First-principles data

| crystal | case | method | remark | Arrhenius activation energy Ea,des for desorption of the intact molecule, T = 250 °C [eV] | log10 of the molecular desorption rate constant in s⁻¹ at 150 °C | log10 of the molecular desorption rate constant in s⁻¹ at 250 °C | log10 of the molecular desorption rate constant in s⁻¹ at 350 °C |
|---|---|---|---|---|---|---|---|
| amorphous SiO2 with 4.1 OH/nm² | dichlorobis(cyclopentadienyl)hafnium adsorbed on a full inhibitor layer of (dimethylamino)trimethylsilane (bound by SiMe3(NMe2) + H* → SiC3H9* + C2H7N; 2.8 per nm²), slab cell with a surface area of 1.45 nm² | transition-state theory on ωB97M-V//r²SCAN+rVV10 | not checked against measurements; one patch of a glass that a learned potential made; the slab has a lower form; with estimated vibrations | 0.65 | 9.9 | 11.4 | 12.4 |